A (100) slab of CaCo4As2 (thickness ≈ 14 Å, indices referred to the ordered cell, Sb substituted for the outermost As) was studied in PBEsol, where its calculated band-gap energy equals 0.00 eV.
Within HSE06, a (10-10)-oriented surface of PdWP2 (P63/mmc) (d_slab = 11.8 Å) is found to have a calculated band-gap energy of 0.00 eV.
silver astatide (F-43m) was studied in HISS, where its calculated band-gap energy equals 1.84 eV.
Within mTASK, a (10-10)-oriented surface of KSrSb (P63/mmc) (d_slab = 10.0 Å) is found to have a calculated band-gap energy of 2.18 eV.
A (10-10) film of Ca6AuSb2 (about 14 Å thick (on the ordered crystal's own axes), with Sr for the outermost Ca) was studied in HSE06, where its calculated band-gap energy equals 0.00 eV.
A (010)-oriented surface of Sr3Cu2O5 (Immm) (d_slab = 5.9 Å) was studied in HSE06, where its calculated band-gap energy equals 1.14 eV.
CuAgCr2Sn2Se8 (Imm2) was studied in PBEsol+DMFT, where its calculated band-gap energy equals 0.28 eV.
A (001)-oriented surface of TaPt2 (Pnma) (d_slab = 17.0 Å) was studied in mBEEF, where its calculated band-gap energy equals 0.00 eV.